Simulation summary

We ran r²SCAN+rVV10 on the etch step *Hf + *OH + HF(g) → *Hf-F + H2O(g) (HF turning OH into H2O) on hydroxylated monoclinic HfO2(-111) with 2.3 terminal OH, 2.3 bridging OH and 2.3 H2O per nm² (cell area 1.31 nm²) (remark: not checked against measurements; a better way to the gas may need less) and found that its overall barrier (largest rise from any state to a later one, desorption included) is 1.18 eV. We ran HSE06-D3(BJ)//r²SCAN+rVV10 on the etch step (*O)3SiF + HF(g) + H2O(g) → (*O)2SiF2 + *OH + H2O(g) (HF breaking the Si-O back bond, with H2O as the proton's relay) on amorphous SiO2 surface with 1.4 free OH/nm² (Si site with initial bond lengths Si-F 1.58 Å and Si-O 1.62, 1.64, 1.66 Å, breaking the 1.66 Å bond, 1.45 nm² cell) (remark: r2SCAN+rVV10 missed its lab check on barriers; one patch of a glass that a learned potential made; one site of one small amorphous model; other bonds change too; the surface is metastable, as it has a lower form) and found that its overall barrier (largest rise from any state to a later one, desorption included) is 0.48 eV.